Simulation summary

trigonal AlSiCN (space group P3m1), (11-20) surface by r²SCAN+rVV10 -> semilocal electron affinity 1.98 eV, semilocal ionisation energy 5.83 eV
rhombohedral Zr35Ti36NiAl36 intermetallic (space group R-3m) by r2SCAN meta-GGA -> energy of formation -0.35 eV/atom
Ne63Br (space group Fm-3m) by HSE06 hybrid DFT -> theoretical band gap 0.00 eV
orthorhombic ScMgGa2 intermetallic (space group Amm2) by r2SCAN meta-GGA -> volume 19.7 Å³/atom